Ni2Al3 in P-3m1, H(i) diffusion, no tunneling, in the slowest direction, nearly isotropic
functional: r²SCAN + harmonic transition-state theory
remark: not checked against measurements
log₁₀ D (D in m²/s) at 100 °C: -14.5
log₁₀ D (D in m²/s) at 400 °C: -10.7
log₁₀ D (D in m²/s) at 800 °C: -8.9
diffusion activation energy Q (from the slope of the Arrhenius plot at 400 °C): 0.62 eV
common logarithm of the diffusion frequency factor D₀ in m²/s at 400 °C: -6.0

otherwise H-saturated Si(110) surface, band of the bend of SiH bonded to three Si (2 modes per cell) at the reacting site after the step SiH2CH3* → SiH* + CH4(g) (at two bonded surface atoms (Si-SiH2CH3 and Si-H)), 1.3 nm² cell
functional: DFT (PBEsol)
remark: the product may have lower forms
intensity-weighted mean harmonic frequency: 585 cm⁻¹

4H-silicon carbide, substitutional Zn on the Si site (ZnSi), in its lowest form at each charge
functional: DD-r²SCAN
remark: the spin is unsure; not checked against measurements
E(0/−1) - E_VBM: 0.96 eV
pressure coefficient of ε(0/-1) − EV: 3 meV/GPa
rate of change with pressure of EC − ET for the (0/-1) level: 0 meV/GPa

an O vacancy with added H near the interface of amorphous Al2O3 on amorphous InGaZnO4, 2.4 Å into the amorphous InGaZnO4 from interface 1
functional: HSE06 hybrid DFT
remark: one site in one model; a nearby site is lower; a lower state of another sort isn't counted; a lower structure may be missing; the passivant doesn't stay bonded at the defect; includes a wider rearrangement of the stack; not checked against measurements
binding energy of H relative to a free H atom (positive if bound), Fermi level at the VBM of amorphous InGaZnO4: 6.03 eV
Eb(H) at EF = midgap of a-InGaZnO4 (vs. free H atom, Eb > 0 means bound): 4.72 eV
energy gain on capture of a free H atom (positive if bound), Fermi level at the a-InGaZnO4 conduction band minimum: 3.41 eV

titanium nitride (TiN) in Fm-3m, freestanding [111]-oriented nanowire, 0.63 nm in diameter,, 24 atoms per repeat, as Ti12N12
functional: RPBE on rescaled r²SCAN geometries
highest atom-resolved magnetic moment: 0.33 μB
lowest signed atom-resolved magnetic moment (positive along the largest moment): -0.02 μB
net total of the atom-resolved magnetic moments (24-atom cell): 1.77 μB

gas-phase reaction Si(CH3)3(NHSi(CH3)3) + Si(OH)(CH3)(OSiH3)2 → Si(CH3)(OSiH3)2(OSi(CH3)3) + Si(CH3)3(NH2), second reactant: a molecular model of a silanol beside a methyl; surface modeled: a low-k organosilicate
functional: ωB97X-D3(BJ)
reacting Si-N bond length in reactant 1: 1.73 Å
Mayer bond order of the reacting Si-N bond in the first reactant: 1.08
Hirshfeld charge q(Si) at the first reactant's reaction site: 0.42 e
R_H–O (reacting bond in reactant 2): 0.96 Å
Mayer bond index for the H-O bond that reacts in the second reactant: 0.93

Mo(NH)Cl2* rearrangement to Mo(HCl)NCl* over Mo/N-terminated β-Mo2N(001)
functional: r²SCAN+rVV10//rev-vdW-DF2
remark: this method puts whole depositions too far uphill
energy of reaction with all species adsorbed separately: 1.95 eV

amorphous Si3N4 with surface densities of 4.3 NH2 and 4.3 NH per nm², reaction [C6H4N3]* + HfCp(NMe2)3 → NMe2* + [C6H4N3]Hf(C5H5)(NMe2)2 (HfCp(NMe2)3 = (cyclopentadienyl)tris(dimethylamido)hafnium) at a full inhibitor layer of benzotriazole (bound by benzotriazole + NH2* → C6H4N3* + NH3; 3.4 per nm²), less one molecule per cell,, 1.16 nm² cell, gas at 10 Pa
functional: transition-state theory on HSE06-D3(BJ)//r²SCAN+rVV10
remark: not checked against measurements; its edge-sharing tetrahedra may be unusually reactive; one patch of a glass that a learned potential made; the slab has a lower form; with estimated vibrations
log10 of the rate constant from the adsorbed state in s⁻¹ at 250 °C: -15.3